DFT results

Task: estimate the r2SCAN+rVV10 result for Tl2H2Se [C2/m, monoclinic].
Answer: electron effective mass m* 0.36 m0

Q: What does DFT-r2SCAN give for NiZr6Te2 [P-62m, hexagonal]?
A: The number of electrons in occupied 5p states per Te atom is 4.2 and the occupied Te 5p band center relative to the Fermi level is -5.16 eV.

Task: estimate the DFT-r2SCAN result for HfTi2Te [Pnma].
Answer: unscreened plasma frequency 2.11 eV, vF,rms 2.03 ×10⁵ m/s, ρλ 24.3 ×10⁻¹⁶ Ω m², smallest intraband plasma frequency 2.00 eV, maximum plasma energy ħω_p 2.20 eV and product of resistivity and electron mean free path along the most favourable axis 22.4 ×10⁻¹⁶ Ω m²

Q: What does DFT-r2SCAN give for In4Co2Hf5 [Pbam, orthorhombic]?
A: The formation energy per atom is -0.34 eV atom⁻¹.